Calculated properties

1. amorphous SiO2 with 4.1 OH per nm², bis(ethylcyclopentadienyl)ruthenium adsorbed on a full inhibitor layer of 1,3-diisopropylimidazol-2-ylidene (bound by IiPr + H* → C9H17N2*; 0.7 per nm²), 1.45 nm² cell: rev-vdW-DF2//r2SCAN+rVV10 (remark: not checked against measurements; one patch of a glass that a learned potential made; the slab has a lower form) adsorption energy of the intact molecule, negative when bound -0.83 eV